When a configurationally random alloy of Ni₀.₇₅Mg₀.₂₅TiO₃ (R-3, rhombohedral) is calculated with r2SCAN+U, the mixing enthalpy is -0.9 meV atom⁻¹, the Ω (regular solution model) is -0.025 eV per shared site and the total spin moment per atom is 0.00 Bohr magnetons per atom.
We ran r2SCAN+U on a configurationally random alloy of (Mn₀.₇₅Ca₀.₂₅)₂SiO₄ (Pnma, orthorhombic) and found that its mixing enthalpy is 8.0 meV atom⁻¹, its Ω (regular solution model) is 0.148 eV per shared site, its total spin moment per atom is 0.00 Bohr magnetons per atom and its excess volume relative to Vegard's law is -0.1 %.
We ran r2SCAN+U on a configurationally random alloy of Ni₀.₇₅Mn₀.₂₅O (Fm-3m, cubic) and found that its mixing enthalpy is 10.4 meV atom⁻¹, its Ω (regular solution model) is 0.111 eV per shared site and its total spin moment per atom is 0.00 Bohr magnetons per atom.
When a configurationally random alloy of Gd₀.₆₂₅Y₀.₃₇₅VO₄ (I4₁/amd, tetragonal) is calculated with r²SCAN, the mixing enthalpy is 0.6 meV atom⁻¹, the Ω (regular solution model) is 0.015 eV per shared site and the total spin moment per atom is 0.00 Bohr magnetons per atom.
We ran r2SCAN+U on a random alloy of Ni0.75Cu0.25O (Fm-3m) and found that its mixing enthalpy is 11.1 meV atom⁻¹, its Ω (regular solution model) is 0.118 eV per shared site and its total spin moment per atom is 0.00 Bohr magnetons per atom.
We ran r²SCAN on a random alloy of La3Ir0.5Sb0.5O7 (Cmcm) and found that its mixing enthalpy is 1.9 meV atom⁻¹, its Ω (regular solution model) is 0.084 eV per shared site and its total spin moment per atom is 0.00 Bohr magnetons per atom.
We ran r2SCAN+rVV10 on a configurationally random alloy of Cd₀.₂₅Mn₀.₇₅Se (P6₃mc, hexagonal) and found that its mixing enthalpy is 3.8 meV atom⁻¹, its Ω (regular solution model) is 0.041 eV per shared site and its total spin moment per atom is 0.00 Bohr magnetons per atom.
When a configurationally random alloy of Co₀.₇₅Zn₀.₂₅TiO₃ (R-3, rhombohedral) is calculated with r2SCAN+U, the mixing enthalpy is 0.6 meV atom⁻¹, the Ω (regular solution model) is 0.016 eV per shared site and the total spin moment per atom is 0.00 Bohr magnetons per atom.